DFT results

Formula	System	Method	Remark	Result
rupture of the Al–O linkage of Al(OH)$_2$(H$_2$O)–OSi(OH)$_3$ (a molecular model of aluminum silicate) on reaction with HF in water	pathway with the entering group first bound to the metal, at 1 M etchant with 3 more explicit waters	PBE0-D3(BJ)/SMD//B3LYP-D4	this method missed its lab check; the change with temperature is unreliable; the metal has fewer neighbors than in many solids, so may react far more easily than its film; the metal may hold too few waters; ωB97M-V's barriers on metals are below measured ones; forms with a further bridge, which can be much lower, were left out	log10 of the reaction rate per bond in 1/s from the Eyring equation at 80 °C with 1 M etchant 6.5
oxidation of the Ge–Si bond in the SiGe cluster model GeH$_2$(SiH$_3$)-SiH$_3$ by HO$_2$⁻ in water	stepwise oxidative pathway, 1 M etchant, 4 added explicit waters	ωB97M-V/C-PCM//B3LYP-D4	this method missed its lab check; the change with temperature is unreliable; ωB97M-V's barriers for Ge and SiGe are far above those from measured etch rates	log10 of the reaction rate per bond in 1/s from the Eyring equation at 80 °C with 1 M etchant 6.1
aqueous-phase scission of the silicon–oxygen bond in SiF$_3$-OSi(OH)$_3$ (a molecular model for SiO$_2$) by the OH⁻ ion	cluster-continuum, 1 added explicit waters, etchant at 1 M, addition–elimination via an adduct	PBE0-D3(BJ)/SMD//B3LYP-D4	this method missed its lab check; the change with temperature is unreliable; with so few waters the barrier may be far off	log10 of the reaction rate per bond in 1/s from the Eyring equation at 80 °C with 1 M etchant -0.4
Hf–N hydrolysis step in wet etching of surface-oxidized hafnium nitride by aqueous acid (H$_3$O⁺ on the Hf(OH)$_3$-NHHf(OH)$_3$ cluster)	hydrolysis in 1 M etchant with 3 extra explicit solvent waters	PBE0-D3(BJ)/SMD//B3LYP-D4	this method missed its lab check; the change with temperature is unreliable; the vibrations don't confirm a saddle; the metal has fewer neighbors than in many solids, so may react far more easily than its film; the metal may hold too few waters; ωB97M-V's barriers on metals are below measured ones; forms with a further bridge, which can be much lower, were left out	log10 of the reaction rate per bond in 1/s from the Eyring equation at 80 °C with 1 M etchant 5.5; log10 of the reaction rate per bond in 1/s from the Eyring equation at 160 °C with 1 M etchant 7.0
Si nitride Si-N scission by H$_3$PO$_4$ (SiF$_3$-N(SiH$_3$)$_2$ cluster, aqueous phase)	without additional explicit water molecules, etchant 1 mol L⁻¹, associative route	PBE0-D3(BJ)/SMD//B3LYP-D4	this method missed its lab check; the change with temperature is unreliable; ωB97M-V's Si-N barriers are far below those from measured etch rates	log10 of the reaction rate per bond in 1/s from the Eyring equation at 80 °C with 1 M etchant 5.8; log10 of the reaction rate per bond in 1/s from the Eyring equation at 160 °C with 1 M etchant 5.4
cleavage of Ge–O in Ge(GeH$_3$)$_3$–OGeH$_3$ by HF (aq.), native Ge oxide cluster model	plus 3 explicit H2O, etchant conc. 1 M, proceeding associatively	PBE0-D3(BJ)/SMD//B3LYP-D4	this method missed its lab check; the change with temperature is unreliable; rough, as its top isn't a saddle	log10 of the reaction rate per bond in 1/s from the Eyring equation at 80 °C with 1 M etchant 0.7
aqueous cleavage of the Sn-O bond of Sn(CH3)(OH)2-OSn(OH)2CH3 (a cluster model of a tin-oxo resist) by Cl⁻	pathway with the entering group first bound to the metal, at 1 M etchant with 3 more explicit waters	ωB97M-V/C-PCM//B3LYP-D4	this method missed its lab check; the change with temperature is unreliable; the metal has fewer neighbors than in many solids, so may react far more easily than its film; the metal may hold too few waters; ωB97M-V's barriers on metals are below measured ones; forms with a further bridge, which can be much lower, were left out	log10 of the reaction rate per bond in 1/s from the Eyring equation at 80 °C with 1 M etchant 8.3
Si nitride Si-N scission by H$_3$PO$_4$ (SiF$_3$-NHSiH$_3$ cluster, aqueous phase)	plus 6 explicit H2O, etchant conc. 1 M, proceeding associatively	r²SCAN-D4/SMD//B3LYP-D4	this method missed its lab check; the change with temperature is unreliable; ωB97M-V's Si-N barriers are far below those from measured etch rates	log10 of the reaction rate per bond in 1/s from the Eyring equation at 80 °C with 1 M etchant 6.7; log10 of the reaction rate per bond in 1/s from the Eyring equation at 160 °C with 1 M etchant 6.2